Computed values

- amorphous Zr$_{2}$Al$_{2}$O$_{7}$ network, reaction Al-O + H2 → Al-H + H-O of one molecule with one Al-O bond, at one 1.81 Å bond picked for a low transition state, with the attacked Al bonded to 5 O, and the leaving O to 1 Al and 2 Zr at angles of 101° and 125° to the bond, at the transition state: r2SCAN+rVV10 (remark: a learned potential made the glass; other bonds change too; the attacked bond doesn't fully break) net charge on the attacked Al by Bader partitioning 2.51 e, Bader charge q(O) of the leaving atom -1.38 e, net atomic charge of the molecule's attacking H from Bader analysis -0.58 e, net Bader charge on the transferring H 0.46 e
- amorphous Al3O3N, reaction Al-N + NH3 → Al-NH2 + H-N of one molecule with one Al-N bond, at one 1.88 Å bond picked for a low transition state and for a low product, with the attacked Al bonded to 4 O and 1 N, and the leaving N to 4 Al at angles of 89°, 109° and 110° to the bond, in the product: r2SCAN+rVV10 (remark: a learned potential made the glass; other bonds change too; the attacked bond doesn't fully break) net charge on the attacked Al by Bader partitioning 2.50 e, Bader charge q(N) of the leaving atom -1.98 e, Bader charge of the nitrogen from the molecule -1.63 e, net Bader charge on the transferring H 0.38 e
- amorphous LaAlO$_{3}$ network, reaction Al-O + H2 → Al-H + H-O of one molecule with one Al-O bond, at one 1.71 Å bond picked for a low product, with the attacked Al bonded to 4 O, and the leaving O to 1 Al and 2 La at angles of 128° and 130° to the bond, in the product: r2SCAN+rVV10 (remark: a learned potential made the glass; other bonds change too; the molecule splits at another bond first; the attacked bond doesn't fully break) net charge on the attacked Al by Bader partitioning 2.46 e, Bader charge q(O) of the leaving atom -1.49 e, net atomic charge of the molecule's attacking H from Bader analysis -0.72 e, net Bader charge on the transferring H 0.64 e